Simulation summary

Within a mean-field microkinetic model on RPBE//rev-vdW-DF2 (worse than guessing on published processes), the Rh(C2H4)2Cp/NH3/H2 thermal ALD process for Rh on Rh(111) (doses: 10 Pa for 2 s then 100 Pa for 10 s then 100 Pa for 10 s, with 5 s purges) (remark: this model missed its lab check; the model has no sink for the precursor's carbon, so any that stays limits growth; no growth of Rh; that may be false, as this functional puts deposition too far uphill) is found to have a net Rh growth per cycle (100 °C) of 0.00 atoms/nm², a net Rh growth per cycle (200 °C) of 0.00 atoms/nm², a net Rh growth per cycle (300 °C) of 0.00 atoms/nm² and a net Rh growth per cycle (400 °C) of 0.00 atoms/nm².